In₂AlN₃ (No. 156), neutral indium-on-aluminum antisite (site 1 of 2), 36-atom cell / PBE+D3 / calculated largest spacing between adjacent energy levels near the Fermi level 0.299 eV / calculated electronic gap between occupied and empty levels 0.299 eV
NaFeAs, (100) film, about 14 Å thick (on the ordered crystal's own axes), with Pb for the outermost As / DFT (PBE) (remark: doubtful: the cells may be in different spin or electronic states, so their differences needn't come from the stated change) / DOS within ~0.2 eV of E_F 0.714 states/eV per atom / electron spin polarization in an energy window around E_F 0.69 % / maximum site-projected spin moment 2.318 μ_B